Calculated properties

Compound  Symmetry  Case  Method  Remark  Result
Zn solute atom at the [1-10]-axis Σ11 symmetric tilt CSL boundary on the (113) plane of fcc Al  -  1 solute atom per 0.93 nm²  r2SCAN  only its sign was checked against measurements  change in ideal work of separation per segregant atom, Rice-Wang thermodynamic model, segregant at its most favourable site on either fracture surface (negative if embrittling) -0.10 eV; work of separation with solute minus that without, per area (solute at the most stable site of either fracture surface) -0.02 J m⁻²
hexagonal BN  -  B antisite on the N site (B_{N}), at the measured lattice, charge +1, spin 1/2, about C1 symmetry, nucleus: N with 3 B at 1.44 to 1.47 Å, 2.56 Å from the atom with the most spin  r²SCAN on HSE06 geometries  the state is in doubt; in a test radical the isotropic part was over 25% off the all-electron value  a_iso(¹⁴N) 16.1 MHz; nitrogen-14 anisotropic hyperfine parameter (A∥ − a)/2 3.72 MHz
amorphous ternary oxide containing gallium and zinc in a mole ratio of 1 to 1  -  O atom (bonded to 2 Ga and 1 Zn; 2.97 Å from the defect) at interstitial H (charge -1; as a hydroxyl; nearest metals Zn at 2.5 Å, Ga at 2.5 Å, Zn at 2.5 Å, Ga at 2.6 Å and Ga at 3.0 Å)  LAK on r²SCAN geometries  such values missed their lab check; a learned potential made the glass; metals trap two of the electrons; includes a lasting rearrangement of the glass  ¹⁷O NMR quadrupolar coupling parameter C_Q 4.74 MHz
θ-Al2O3  C2/m  N on O's site next to a vacancy of Al, charge -3, spin 1/2, on the Al site with 4 O at a mean 1.77 Å and the O site with 3 Al at a mean 1.83 Å, about Cs symmetry, nucleus: Al with 4 O at 1.76 to 1.83 Å, 2.47 Å from the atom with the most spin, mean of 2 alike  PBEsol on HSE06 geometries  -  ²⁷Al nuclear quadrupole coupling constant (NQCC) -9.26 MHz; ∫(ρ↑ − ρ↓) dV over the atom's Voronoi cell -0.004 electrons
initially bare α-quartz SiO2(0001), closed by siloxane bridges, after adsorbing 7.0 HBr per nm²  -  reaction HBr(g) → HBr(surface, split or whole), 1.44 nm² cell  HSE06//r²SCAN+rVV10  not checked against measurements; a rebuilt layer, which a real surface needn't reach  avg. reaction energy, zero to current coverage -0.33 eV; average reaction energy from 4.9 per nm² to this coverage -0.06 eV
InN  -  H interstitial (H_{i}), charge state +1  HSE06 (partly with r²SCAN force constants) + T-matrix  not checked against measurements; the defect's scattering is probably a little low; a charged defect's resonance can depend on the cell's size; from a small supercell, whose images affect the defect strongly; rough, as an atom is too loosely held to be harmonic  lowest resonant phonon-scattering frequency, sharp or broad, from the scattering phase shifts 2.4 THz
reaction MoH2Cp2* + O* → MoH2(cyclo[CCHCHCHCH])(Cp)* + OH* on Mo(110) precovered with 11.4 O per nm²  -  1.75 nm² surface supercell  harmonic transition-state theory on RPBE//rev-vdW-DF2  an adsorbate's ring lies on the surface, and has nearly left its metal; the layer rearranges into a lower form than its reference; the layer has a lower arrangement that the search missed; the barrier may be far too high, as the path may not begin at the reactant's lowest pose; the layer rearranges into a higher form than its reference, and a lower one may exist; may be too fast, as any rise to the separated fragments isn't counted  common logarithm of the rate constant of the forward reaction in s⁻¹ per site, at 200 °C and unit coverages -3.2; common logarithm of the rate constant of the forward reaction in s⁻¹ per site, at 300 °C and unit coverages -0.2; common logarithm of the rate constant of the forward reaction in s⁻¹ per site, at 400 °C and unit coverages 1.9
amorphous In-Ga-Zn oxide (In:Ga:Zn = 4:1:1)  -  O atom (bonded to 3 In and 1 Zn; 3.91 Å from the defect) at an O vacancy with one H 2.5 Å away (charge -1; as H on metal; the missing O was bonded to 4 In; the metals nearest to the vacant site are In at 1.9 Å, In at 2.0 Å, In at 2.0 Å, In at 2.4 Å and In at 3.7 Å)  r2SCAN  not checked against measurements; a learned potential made the glass; the structure isn't a minimum in HSE06; it may ionize in a larger cell; metals trap two of the electrons, and in HSE06 such forms are almost never as stable as charge +1; includes a lasting rearrangement of the glass; without the cell's charged background, about 0.2 eV higher per unit of positive charge; with the core hole its sign may differ  initial-state O 1s core-level binding energy shift relative to the O average in the defect-free film -0.41 eV; initial-state ΔBE(O 1s) vs. the same atom without the defect -0.26 eV
ordered Mg0.5Zn0.5Se  P-4m2  Sb substituting for Zn (Sb_{Zn}), atomically ordered alloy, growth limit most favourable to defect formation, antimony and zinc chemical potentials of 0 and -1.18 eV, respectively, measured from the elements  r²SCAN+rVV10 with HSE06 band edges  an unsure finite-size correction; not checked against measurements  ΔEf(q = +3) with the Fermi energy at the VBM -0.44 eV
otherwise clean GaAs(110)  -  reaction H* + H* → H2(g) (recombinative desorption) at two bonded surface atoms (Ga-H and Bi-H), 1.35 nm² cell  HSE06-D3(BJ)//r²SCAN+rVV10  not checked against measurements  reaction energy with products at infinite separation -0.42 eV; reaction energy with products still adsorbed -0.54 eV; desorption energy E_des (gaseous product) 0.11 eV
elementary step SiHCl3* → SiCl3* + H* on NbSi2(10-12) (Si termination) with N(CH3)2 pre-adsorbed at 3.9 per nm²  -  1.53 nm² surface supercell  RPBE//rev-vdW-DF2  the surface itself rearranges; the barrier may be too low, as DFT didn't follow the whole path; the reactant is unbound in this method, so this means little  reaction barrier measured from the adsorbed reactant 1.41 eV
amorphous ternary oxide containing indium and zinc in a mole ratio of 1 to 5  -  Zn atom (bonded to 4 O; 3.31 Å from the defect) at an O vacancy holding two H (charge 0; as two H on metals; the missing O was bonded to 2 In and 2 Zn; nearest metals Zn at 1.9 Å, In at 2.2 Å, In at 2.5 Å, Zn at 2.7 Å and Zn at 3.6 Å)  r2SCAN  not checked against measurements; a learned potential made the glass; with the core hole its sign may differ  initial-state Zn 1s core-level binding energy shift relative to the Zn average in the defect-free film 0.24 eV; initial-state ΔBE(Zn 1s) vs. the same atom without the defect 0.02 eV
slab model of the orthorhombic Pca21 Hf0.5Zr0.5O2 (100) surface (free-standing, 3 cation layers)  -  adsorbate-free, polar along c, Hf and Zr ordered in alternate layers  one-shot HSE06 on r²SCAN+rVV10 orbitals and geometries  this method missed its lab check; it may have no barrier to the lower form; only metastable; the k-mesh can miss a band edge  bulk-referenced ionization potential of the positively polarized surface 8.43 eV; depth of the bulk valence band maximum below the vacuum level of the negative polar face 8.56 eV
hexagonal La2O3  P-3m1  N on O's site next to Si on La's site, charge +3, at a 4-fold site of O, C1 symmetry, local vibrational mode: the highest of 5, mainly a stretch of O-N  r2SCAN  -  proportion of the vibrational mode's kinetic energy localised on the nitrogen of the defect 0.56; fractional contribution to the kinetic energy of the mode from one oxygen atom located 1.37 Å from the defect nitrogen 0.43; angle of the mode eigenvector to the crystallographic c axis at the defect's nitrogen atom 46 deg
amorphous SiO2 with one OH group per six Si atoms (Si36O75H6 model)  -  reaction Si-OH + H2S → Si-SH + H2O of one molecule with one Si-OH bond, avg. over 3 typical bond sites  r²SCAN+rVV10  this method missed its lab check on reaction energies; the glass is a bond-switching model  energy change on reaction (starting from the free gas and the empty glass, by-product lost to the gas phase, negative if energetically favoured) 0.72 eV
HfO2(-111) (monoclinic, clean surface)  -  recoil ejection of Hf from the surface, θ = 50° from the outward normal, φ random over open azimuths, Hf with 6 Hf-O surface bonds sitting 0.91 Å beneath the highest atom, 1.31 nm² cell, T = 0 K  r²SCAN molecular dynamics  not checked against measurements; may be off, as the trajectory didn't conserve energy well; it probably has to squeeze past another atom  minimum recoil energy for the Hf to leave as HfO2 36.9 eV
amorphous mixed oxide of indium, gallium and zinc in the atomic proportions 1:4:1  -  Ga atom (bonded to 5 O; 3.78 Å from the defect) at an O vacancy (charge 0; the missing O was bonded to 2 Ga and 1 Zn; nearest metals Ga at 1.6 Å, Zn at 1.7 Å, Ga at 2.2 Å, Ga at 2.6 Å and In at 3.3 Å)  r2SCAN  such values missed their lab check; a learned potential made the glass  nuclear quadrupole coupling constant C_Q of ⁷¹Ga 14.4 MHz; quadrupolar asymmetry parameter ηQ 0.71
amorphous In-Ga-Zn oxide (In:Ga:Zn = 3:1:2)  -  O atom (neighbours Zn at 1.95 Å (which has 4 O), In at 2.01 Å (6 O), In at 2.06 Å (6 O); 2.41 Å from the defect) at an O vacancy with one H 3.6 Å away (charge -1; as H on metal; the missing O was bonded to 3 In and 1 Ga; the metals nearest to the vacant site are Zn at 1.5 Å, Ga at 1.6 Å, In at 2.5 Å, Zn at 2.8 Å and Zn at 3.5 Å)  HSE06 ΔSCF on r²SCAN geometries  not checked against measurements; a learned potential made the glass; it may ionize in a larger cell; metals trap two of the electrons, and in HSE06 such forms are almost never as stable as charge +1; without the cell's charged background, about 0.2 eV higher per unit of positive charge  O 1s core-level shift (CLS) from the mean O binding energy in the pristine film -0.99 eV
wurtzite-structure ZnO with 8.33% of its cation sites occupied by Ca  -  (0001) thin film, in-plane biaxial strain -1%, one Zn44Ca4O48 quasirandom supercell, homogeneous ferroelectric switching along the path through the planar h-BN-like configuration  LDA  the same calculation in r2SCAN+rVV10 missed its lab check; real films switch at far lower fields  intrinsic switching field from the maximum slope of the energy path, forward 34.3 MV/cm; intrinsic coercive field for backward switching, from the steepest slope of the energy path 34.1 MV/cm
gaseous B(NH2)(NHtBu)2  -  name: aminobis(tert-butylamino)borane  binary-encounter-Bethe (BEB) theory on Hartree-Fock orbitals with an ωB97M-V threshold  not checked against measurements  electron energy at the ionization cross section maximum 77 eV
hydroxylated wurtzite ZnO(0001), with 5.6 bridging OH per nm²  -  surface O atom (bonded to 2 Zn, and to Sn of the adsorbate; 0.2 Å above the adsorbate-free surface's top heavy atom) beside the adsorbed product of the step O-H* + SnMe(NMe2)3 → O-SnMe(NMe2)2* + HNMe2, coverage 0.92 per nm²  PBEsol ΔSCF on r²SCAN+rVV10 geometries  its lab check passed, but had no case like this; the slab has an unscreened polarization field; the slab's own field lowers the top's lines by roughly 0.2 eV against the substrate's; the product may have lower forms  binding energy Eb of the oxygen 1s level with respect to the vacuum level of the surface without adsorbates (calibrated to one measured line) 532.55 eV; O 1s CLS relative to the substrate component -0.97 eV
4H-SiC  -  Sc substituting for Si next to vanadium substituting for Si, 4H polytype, charge 0, on the Si site with 4 C at 1.88 to 1.89 Å and the Si site with 4 C at 1.89 to 1.90 Å, atom: C with 1 V at 1.83 Å, 2 Si at 1.87 Å and 1 Sc at 2.15 Å, 1.8 Å from the defect  HSE06 ΔSCF on r²SCAN geometries  such values missed their lab check  carbon 1s core-electron binding energy minus its value at the same site in the defect-free lattice -0.38 eV; ΔEB(C 1s) relative to the perfect-crystal C site average -0.40 eV
thermal ALD of Ti5Si3 on Si/Ti-terminated Ti5Si3(0001) from Ti(N(CH3)2)2Cl2, then SiH2I2  -  doses: 10 Pa for 2 s then 100 Pa for 10 s, with 5 s purges  a mean-field microkinetic model on RPBE//rev-vdW-DF2 (worse than guessing on published processes)  this model missed its lab check; growth from the precursor alone may be false; the model has no sink for the precursor's carbon, so any that stays limits growth; some by-products' volatility is assumed; no growth of Ti5Si3; that may be false, as this functional puts deposition too far uphill; the precursor alone deposits more if its residues can form a compound  net growth per cycle of silicon at a deposition temperature of 400 °C 0.036 atoms/nm²; net growth per cycle of titanium at a deposition temperature of 400 °C 0.018 atoms/nm²
amorphous InGaZnO4  -  nearest metal to an H on metal at interstitial H (charge -1)  r²SCAN ΔSCF  not checked against measurements; a learned potential made the glass; some sites aren't minima in HSE06; some sites include a lasting rearrangement of the glass; most sites probably have a lower form  Ga 2p XPS BE shift variability between sites where the probed atom is Ga (1 SD, n = 18) 0.24 eV